{"formula": "4H-SiC", "sg": "P63mc", "case": "C on Si's site next to interstitial O", "xc": "r2SCAN", "remark": "C_Si–O_i can rearrange into a lower defect; at or just beyond a band edge in HSE06", "(0/-2) thermodynamic transition level above the valence band edge [eV]": 2.72}
{"formula": "fergusonite terbium orthotantalate", "case": "nitrogen-on-oxygen substitution, 8f (0.24, 0.47, 0.21)", "xc": "HSE06", "remark": "4f levels left out", "(+3/+2) thermodynamic transition level above the valence band edge [eV]": 1.17, "(+3/+2) thermodynamic transition level below the conduction band edge [eV]": 4.54}
{"formula": "α-Al2O3", "sg": "R-3c", "case": "Hf on Al's site next to Zr on Al's site", "xc": "HSE06", "(-1/-2) thermodynamic transition level above the valence band edge [eV]": 7.80, "(-1/-2) thermodynamic transition level below the conduction band edge [eV]": 0.31}
{"formula": "Zn₂SnO₄ (dizinc stannate)", "sg": "Cmmm", "case": "hydrogen at an interstitial site", "xc": "DD-RSH-CAM", "(+1/0) thermodynamic transition level above the valence band edge [eV]": 3.70, "(+1/0) thermodynamic transition level below the conduction band edge [eV]": 0.01}
{"formula": "Ba₃SiO₅ (tribarium silicate)", "sg": "I4/mcm", "case": "carbon-on-oxygen substitution, Wyckoff position 16l (0.13, 0.63, 0.34)", "xc": "r²SCAN with HSE06 band edges", "remark": "further charges may be stable", "(-1/-2) thermodynamic transition level above the valence band edge [eV]": 3.19, "(-1/-2) thermodynamic transition level below the conduction band edge [eV]": 1.82}
{"formula": "GaN (gallium(III) nitride)", "case": "magnesium-on-gallium substitution paired with an arsenic-on-nitrogen substitution", "xc": "r2SCAN", "remark": "As_N–Mg_Ga(+3) has rearranged away from the named sites; As_N–Mg_Ga can rearrange into a lower defect", "(+3/0) thermodynamic transition level above the valence band edge [eV]": -0.17}
{"formula": "forsterite (dimagnesium silicate)", "sg": "Pnma", "case": "lithium-on-magnesium substitution, Wyckoff site 4a, x = 0, y = 0, z = 0", "xc": "r²SCAN with HSE06 band edges", "remark": "further charges may be stable", "(0/-1) thermodynamic transition level above the valence band edge [eV]": 1.87, "(0/-1) thermodynamic transition level below the conduction band edge [eV]": 4.83}
{"formula": "orthorhombic AIS", "case": "vacancy on the indium sublattice", "xc": "HSE06", "remark": "further charges may be stable", "(+3/+1) thermodynamic transition level above the valence band edge [eV]": 0.37, "(+3/+1) thermodynamic transition level below the conduction band edge [eV]": 1.23, "(+1/-1) thermodynamic transition level above the valence band edge [eV]": 0.70, "(+1/-1) thermodynamic transition level below the conduction band edge [eV]": 0.90, "(-1/-3) thermodynamic transition level above the valence band edge [eV]": 1.59, "(-1/-3) thermodynamic transition level below the conduction band edge [eV]": 0.01}